DFT results

* reactant complex of the gas-phase reaction Mo(MeCp)(CO)2(NO) + C6H5OH → Mo(OC6H5)(CO)2(NO) + MeCpH, singlet; second reactant: a molecular model of a phenolic hydroxyl; surface modeled: an oxidised carbon mask, or a resist; MeCpH: 1-methylcyclopentadiene: PBE0-D3(BJ)//ωB97X-D3(BJ) (remark: not checked against measurements) enthalpy at 298 K relative to the separated reactants -35.1 kJ/mol
* reaction [Zr(OH)2(H2O)6]²⁺ + C2H4O2 ⇌ [Zr(C2H3O2)(OH)(H2O)6]²⁺ + H2O in aqueous solution, ligand, in any protonation state: acetate: ωB97M-V/SMD//B3LYP-D4 with 12 explicit outer waters plus a DLPNO-CCSD(T) correction found without them (remark: not checked against measurements, and ωB97M-V/SMD's mean absolute error on binding constants is 1.8 log units) log10 of the equilibrium constant at 25 °C 0.6
* amorphous InGaZnO_x (In/Ga/Zn molar ratio 1/3/2), In atom (with a share of the trapped electrons; neighbours O at 2.28, 2.31, 2.48 and 2.55 Å; nearest metal Zn at 3.18 Å; 3.47 Å from the defect) at interstitial H (charge -1; as a hydroxyl; nearest metals Zn at 2.2 Å, Ga at 2.5 Å, Ga at 2.7 Å, In at 2.8 Å and Ga at 3.0 Å): r²SCAN ΔSCF (remark: not checked against measurements; a learned potential made the glass; it may ionize in a larger cell; metals trap two of the electrons, and in HSE06 such forms are almost never as stable as charge +1; includes a lasting rearrangement of the glass; without the cell's charged background, about 0.2 eV higher per unit of positive charge) core-level In 3d binding-energy shift (relative to its element's mean in the defect-free film) -0.87 eV
* HfZrO4 (Pc), vacancy of Hf next to a vacancy of O, polar orthorhombic phase, Hf and Zr in alternate (001) planes, charge -1, spin 1/2, on the O site with 2 Hf and 1 Zr at a mean 2.11 Å, about C1 symmetry, nucleus: O with 2 Hf at 2.06 to 2.13 Å, 1 O at 2.22 Å and 1 Zr at 2.23 Å, 2.22 Å from the atom with the most spin: HSE06 (remark: this charge is never the stable one) principal ¹⁷O hyperfine value (smallest in size) -8.39 MHz, principal ¹⁷O hyperfine value (middle in size) -8.82 MHz, principal ¹⁷O hyperfine value (largest in size) -153 MHz, core-polarization part of the isotropic ¹⁷O hyperfine coupling 41.1 MHz
* reaction Cu(iPr-amd)* → Cu(CH3CH(CH2)NC(CH3)NCH(CH3)CH3)* + H* on Al-terminated θ-CuAl2(001) precovered with 21.9 Cu per nm², 1.83 nm² cell, iPr-amd: N,N'-diisopropylacetamidinate: harmonic transition-state theory on r²SCAN+rVV10//rev-vdW-DF2 (remark: the same calculation in rev-vdW-DF2 missed its lab check on clean surfaces' barriers; the surface itself rearranges; counts from the reactant's rearranged layer; the top may be too high, as its layer is in a higher form than the reactant's; the layer is metastable; may be too fast, as any rise to the separated fragments isn't counted) log10 of the reaction probability per collision from the gas (300 °C) 0.0
* bare W(110) slab, Mo(CO)6 adsorbed on a full inhibitor layer of 3-hexyne (bound by hexyne → C6H9* + ½ H2; 3.4 per nm²), less one molecule per cell,, 1.48 nm² cell: r²SCAN+rVV10 (remark: not checked against measurements; the adsorbed molecule has taken so much charge that it has all but reacted) molecular adsorption energy (negative if bound) -4.04 eV
* hydroxylated monoclinic HfO2(-111) surface (2.3 terminal OH/nm², 2.3 bridging OH/nm²), intact adsorbed SiMe2(NMe2)2, coverage 0.76 per nm²: r²SCAN on r²SCAN+rVV10 geometries shift of the vacuum level by the adsorbate (relative to the adsorbate-free surface) -0.77 eV
* BI3 adsorbed on Mo(111): detailed balance with unit sticking on RPBE//rev-vdW-DF2 (remark: the same calculation in rev-vdW-DF2 missed its lab check on binding energies) log10 of the desorption rate constant in s⁻¹ (200 °C) 6.3, log10 of the desorption rate constant in s⁻¹ (300 °C) 7.8, log10 of the desorption rate constant in s⁻¹ (400 °C) 8.9
* an intermediate of the gas-phase ligand exchange NbCl5 + AlH3 → NbHCl4 + AlH2Cl, singlet, with both the old and the new bonds: ωB97M-V//ωB97X-D3(BJ) (remark: not checked against measurements) enthalpy at 298 K relative to the separated reactants -129.3 kJ/mol
* interstitial O2 molecule in amorphous In-Ga-Zn oxide (In:Ga:Zn = 1:4:1), at a site beside a void where it rests at charge 0 as a triplet O2 molecule, with O bonded to no metal, and O bonded to In at 2.62 Å: r2SCAN (remark: a learned potential made the glass; not checked against measurements, and a related check on crystals missed; one site in one model; includes a lasting rearrangement of the glass) effective correlation energy U 0.36 eV
* hydroxylated (-111) surface of monoclinic ZrO2, with 4.5 bridging OH groups per nm², reaction [C2H3O2]* + MoCl5 → Cl* + [C2H3O2]MoCl4* at a full inhibitor layer of acetic acid (bound by AcOH + OH* → C2H3O2* + H2O; 4.5 per nm²), less one molecule per cell,, 1.33 nm² cell, gas at 10 Pa: transition-state theory on rev-vdW-DF2//r²SCAN+rVV10 (remark: not checked against measurements; from a constrained structure, not a true saddle; the true top may be higher; with estimated vibrations) log10 of the rate constant of the reaction from the adsorbed state in s⁻¹ (400 °C) 12.6
* bare Pt(111) slab, reaction Ru(PhEt)(Et-chd) → C16H21Ru* + H* (by C-H scission; Ru(PhEt)(Et-chd) = (1-ethyl-1,4-cyclohexadiene)(ethylbenzene)ruthenium), 1.07 nm² cell, gas at 10 Pa: transition-state theory on rev-vdW-DF2//r²SCAN+rVV10 (remark: this method missed its lab check on sticking probabilities; crowded by its periodic images; its electronic state is in doubt; the adsorbed molecule has a nearly broken bond; with estimated vibrations) log10 of the rate constant of the reaction from the adsorbed state in s⁻¹ (250 °C) 4.6